Computed values

r²SCAN predicts that the magnesium ruthenium germanide Mg2Ru2Ge [P4/mbm] has an average QTAIM charge of Mg of 1.57 e, an average QTAIM charge of Ru of -1.44 e and an average QTAIM charge of Ge of -0.26 e.
r²SCAN predicts that LaAgIn2 intermetallic [Cmcm] has an average QTAIM charge of La of 1.39 e, an average QTAIM charge of Ag of -0.74 e and an average QTAIM charge of In of -0.33 e.
r²SCAN predicts that K2SiH5F [I4mm] has an average QTAIM charge of K of 0.85 e, an average QTAIM charge of Si of 2.92 e, an average QTAIM charge of H of -0.74 e and an average QTAIM charge of F of -0.91 e.
r²SCAN gives the rubidium bismuth oxide RbBiO2 [C2/c] an average QTAIM charge of Rb of 0.84 e, an average QTAIM charge of Bi of 1.70 e and an average QTAIM charge of O of -1.27 e.
r²SCAN predicts that the mercury gallium aluminum sulfide HgGaAlS4 [I-4] has an average QTAIM charge of Hg of 0.61 e, an average QTAIM charge of Ga of 1.33 e, an average QTAIM charge of Al of 2.34 e and an average QTAIM charge of S of -1.07 e.
r²SCAN gives the praseodymium scandium germanide PrScGe [I4/mmm] an average QTAIM charge of Pr of 1.24 e, an average QTAIM charge of Sc of 0.98 e and an average QTAIM charge of Ge of -2.22 e.
r²SCAN predicts that scandium disilicide [Cmcm] has an average QTAIM charge of Sc of 1.48 e and an average QTAIM charge of Si of -0.74 e.
r²SCAN predicts that AgGa3Sn [P21/m] has an average QTAIM charge of Ag of -0.30 e, an average QTAIM charge of Ga of 0.05 e and an average QTAIM charge of Sn of 0.16 e.
r²SCAN predicts that Y4Pt2Zn5 intermetallic [P2/m] has an average QTAIM charge of Y of 1.63 e, an average QTAIM charge of Pt of -1.70 e and an average QTAIM charge of Zn of -0.62 e.
r²SCAN predicts that the barium neodymium indium oxide BaNd2In2O7 [P4_2/mnm] has an average QTAIM charge of Ba of 1.56 e, an average QTAIM charge of Nd of 2.18 e, an average QTAIM charge of In of 1.93 e and an average QTAIM charge of O of -1.40 e.
r²SCAN+U+rVV10 predicts that Rb2NiCl7 [C2/c] has an average QTAIM charge of Rb of 0.88 e, an average QTAIM charge of Ni of 1.15 e and an average QTAIM charge of Cl of -0.42 e.
r²SCAN predicts that the strontium calcium oxide Sr3CaO4 [Pm-3m] has an average QTAIM charge of Sr of 1.52 e, an average QTAIM charge of Ca of 1.55 e and an average QTAIM charge of O of -1.53 e.
r²SCAN+U predicts that the magnesium tin vanadium oxide Mg30SnVO32 [P4/mmm] has an average QTAIM charge of Mg of 1.74 e, an average QTAIM charge of Sn of 1.36 e, an average QTAIM charge of V of 1.44 e and an average QTAIM charge of O of -1.72 e.
r²SCAN predicts that Ta4Cu3 intermetallic [P6/mmm] has an average QTAIM charge of Ta of 0.47 e and an average QTAIM charge of Cu of -0.63 e.
r²SCAN predicts that Y3Rh2PtSn3 [P-62m] has an average QTAIM charge of Y of 1.68 e, an average QTAIM charge of Rh of -1.55 e, an average QTAIM charge of Pt of -1.56 e and an average QTAIM charge of Sn of -0.13 e.
r²SCAN gives Zr2Pd4Au3 intermetallic [C2/m] an average QTAIM charge of Zr of 1.83 e, an average QTAIM charge of Pd of -0.45 e and an average QTAIM charge of Au of -0.62 e.